Simulation summary

## TiNbAlC (P-3m1)
Meep, on r2SCAN results
wire-grid polarizer extinction ratio at 365 nm: 35.3 dB
365 nm transmittance as a wire-grid polarizer: 64 %

## GeNbO4 (I41/amd)
HSE06 hybrid DFT results
frequency of the highest optical mode at Γ calculated with the HSE06 hybrid functional, neglecting LO–TO splitting: 935 cm^-1
Raman scattering efficiency of the strongest peak above 50 cm⁻¹ (HSE06): 317.6 10⁻⁹ per cm and steradian
total Raman scattering efficiency above 50 cm⁻¹ (HSE06, LO modes excluded): 847.6 10⁻⁹ per cm and steradian
HSE06 area fraction of the strongest peak in the Raman spectrum: 37 %

## nickel tin arsenide (Ni4SnAs3) (Imm2, No. 44)
r2SCAN, from the Fermi surface results
average plasma frequency: 5.25 eV

## calcium copper oxide (Ca2Cu3O5) (Cmmm, No. 65)
r2SCAN+U results
shear modulus of elasticity: 51 GPa
elastic modulus: 135 GPa